Within DFT (PBEsol), the (100) surface of KAgSb2S4 in C2 (10.2 Å film) is found to have an E_surf of 0.15 J/m2. Within DFT (PBEsol), a (001)-oriented surface of InScAl2O6 in P2_1/c, No. 14 (thickness t = 10.3 Å) (remark: doubtful: it includes the strain energy of another functional's geometry) is found to have an E_surf of 1.10 J/m2. A (11-20)-oriented surface of GaAlN2 in R3m, No. 160 (thickness t = 9.4 Å) was studied in CHGNet 0.3.0 (machine-learned potential), where its E_surf equals 1.33 J/m2. A (100)-oriented surface of Si3C2Ge in I-4m2, No. 119 (thickness t = 8.2 Å) was studied in MACE-MPA-0 (machine-learned potential), where its E_surf equals 1.50 J/m2. A (001)-oriented surface of monoclinic ZrO2 (thickness t = 5.3 Å) was studied in SevenNet-0 (machine-learned potential) (remark: doubtful: the cells may differ in a second way, such as a distortion that only some of them made, so their differences needn't come from the stated change), where its E_surf equals 1.03 J/m2. When ZrO2 (monoclinic, P21/c) is measured, the mean surface energy is 1.9 J/m² (surface enthalpy, derived from experimental data). A (110)-oriented surface of B3 AlAs (thickness t = 10.1 Å) was studied in PBE+D3 (remark: doubtful: it includes the strain energy of another functional's geometry), where its E_surf equals 0.90 J/m2. Within DFT (PBEsol), a (010)-oriented surface of MgCd3S2Se2 in Cm, No. 8 (thickness t = 4.2 Å) is found to have an E_surf of 0.35 J/m2. Within DFT (PBEsol), a (110)-oriented surface of B2 CsCl (thickness t = 5.8 Å) is found to have an E_surf of 0.16 J/m2.